Calculated properties

DFT-r2SCAN predicts that a neutral Au-on-Ag antisite (next to 9 Ag and 3 Au) in Au$_2$Ag$_2$In [R3m] (35-atom cell, chemical potentials of the pure elements) has an E$_f$ of -0.11 eV.